DFT results

crystal	case	functional	remark	energy of the transition state less that on the clean surface, both relative to the gas [eV]
reaction Rh(acac)(cod)* → Rh(cyclo[CH2CH2CHCHCH2CHCHCH])(acac)* + H* on Rh(111) precovered with 11.4 Al per nm²	1.57 nm² cell, acac: acetylacetonate, cod: 1,5-cyclooctadiene	rev-vdW-DF2	this method missed its lab check on clean surfaces' barriers; the layer has a lower arrangement that the search missed; the search may have missed a lower arrangement of the layer; it binds differently on the clean surface	-0.78
SiH2Cl2* dissociation to SiH2Cl* + Cl* on the Ni/Si termination of NiSi(111), EtCp-precovered at 1.9 nm⁻²	A = 1.54 nm²	optB88-vdW//rev-vdW-DF2	the same calculation in rev-vdW-DF2 missed its lab check on clean surfaces' barriers; only an estimate, as no saddle converged; the clean surface's cell may differ in width; the clean surface's value is doubtful; it binds differently on the clean surface	-0.30
decomposition CH3OH* → CH3* + OH* at 1.9 (Cp) nm⁻² precoverage on Ru(0001)	A = 1.59 nm²	rev-vdW-DF2	this method missed its lab check on clean surfaces' barriers; the clean surface's cell may differ in width	0.10
reaction Co(tmeda)Cl2* → CoCl2* + tmeda* on Si-terminated CoSi2(111) precovered with 16.1 Si per nm²	1.49 nm² cell, tmeda: tetramethylethylenediamine	RPBE//rev-vdW-DF2	the clean surface was searched harder than the layer; only an estimate, as no saddle converged; a reactant or product has no intact minimum	0.06
the reaction SiH3N(CH3)2* → N(CH3)2* + SiH3* on Si-terminated C54-TiSi2(111) precovered with 8.8 Br per nm²	1.36 nm² cell	optB88-vdW//rev-vdW-DF2	the same calculation in rev-vdW-DF2 missed its lab check on clean surfaces' barriers; the layer has a lower arrangement that the search missed; the surface itself rearranges; the layer rearranges into a higher form than its reference, and a lower one may exist; the search may have missed a lower arrangement of the layer; may include a further rebuilding of the surface; the layer is metastable; only an estimate, as no saddle converged; it binds differently on the clean surface; the clean surface's value is doubtful	2.38
SiH2I2* dissociation to SiH2I* + I* on the (111) face of Si-terminated NiSi2 carrying 5.2 CH2CHCH2 per nm²	A = 1.15 nm²	rev-vdW-DF2	this method missed its lab check on clean surfaces' barriers; the layer has a lower arrangement that the search missed; the barrier may be too high, as the path starts above the reactants' lowest state; the surface itself rearranges; the layer rearranges into a higher form than its reference, and a lower one may exist; the search may have missed a lower arrangement of the layer; only an estimate, as no saddle converged; it binds differently on the clean surface	1.53
SiH2Cl2(ads) → SiH2Cl(ads) + Cl(ads) on Mo3Si(110) (Si termination, F precoverage 14.8 nm⁻²)	A = 1.35 nm²	r2SCAN+rVV10//rev-vdW-DF2	the same calculation in rev-vdW-DF2 missed its lab check on clean surfaces' barriers; the layer has a lower arrangement that the search missed; the surface itself rearranges; counts from the reactant's rearranged layer; the top may be too high, as its layer is in a higher form than the reactant's; may include a further rebuilding of the surface; it binds differently on the clean surface	3.23
the reaction Mo(cyclo[C(CH2)CHCHCHCHCH])(PhMe)* → Mo(PhMe)* + cyclo[C(CH2)CHCHCHCHCH]* on Mo(110) precovered with 9.1 O per nm²	1.75 nm² cell	r2SCAN+rVV10//rev-vdW-DF2	the same calculation in rev-vdW-DF2 missed its lab check on clean surfaces' barriers; the saddle has no imaginary mode on a rigid slab; the clean surface was searched harder than the layer; the saddle is mainly another motion than the bond's breaking; it binds differently on the clean surface; the clean surface's cell may differ in width	2.29